* PtAgCu2 (space group Pmm2), (110) surface, 4.4 Å film: PET-MAD-S 1.6 (machine-learned potential) surface energy 1.37 J/m2
* AuAg9InSn (space group Pm), Li substituting for Ag (next to 8 Ag, 2 Au and 2 Sn), 1 in 18: GGA-PBEsol density of states within about 0.4 eV of the Fermi level 0.288 states/eV per atom
* orthorhombic Ga4AlP5 (space group Imm2, orthorhombic): HSEsol calculated widest gap near the Fermi level 2.220 eV, calculated gap between filled and empty levels 2.220 eV
* monoclinic Si3CGe2 (space group Cm, monoclinic), neutral Si vacancy (next to 2 C), 30-atom simulation cell: GGA-PBEsol density of states within about 0.4 eV of the Fermi level 0.252 states/eV per atom